First-principles data

formula	space group	method	result
K₃Na(TeO₃)₂	#147	r²SCAN+rVV10	splitting between the lowest and next conduction bands at the conduction band minimum 1.49 eV; minimum splitting between the top two valence bands near the VBM 0.11 eV; hole effective mass in the lightest direction 3.97 m₀; hole effective mass in the heaviest direction 13.36 m₀; energy separation between the VBM and the opposite-spin valence band edge 0.00 eV; vertical energy spacing from the valence band edge to the next band below 0.29 eV
LiGaAlSbO6	Pna21	r²SCAN+rVV10	splitting between the lowest and next conduction bands at the conduction band minimum 1.82 eV; minimum splitting between the top two valence bands near the VBM 0.00 eV; hole effective mass in the lightest direction 5.57 m₀; hole effective mass in the heaviest direction 23.02 m₀; energy separation between the VBM and the opposite-spin valence band edge 0.00 eV; vertical energy spacing from the valence band edge to the next band below 0.14 eV
Cu3Al7O12	P-31m	r2SCAN	splitting between the lowest and next conduction bands at the conduction band minimum 3.04 eV; minimum splitting between the top two valence bands near the VBM 0.13 eV; hole effective mass in the lightest direction 3.89 m₀; energy separation between the VBM and the opposite-spin valence band edge 0.00 eV; vertical energy spacing from the valence band edge to the next band below 0.13 eV
lithium titanyl arsenate	#14	r²SCAN+rVV10	splitting between the lowest and next conduction bands at the conduction band minimum 0.00 eV; minimum splitting between the top two valence bands near the VBM 0.00 eV; hole effective mass in the lightest direction 1.40 m₀; hole effective mass in the heaviest direction 15.46 m₀; energy separation between the VBM and the opposite-spin valence band edge 0.00 eV; vertical energy spacing from the valence band edge to the next band below 0.12 eV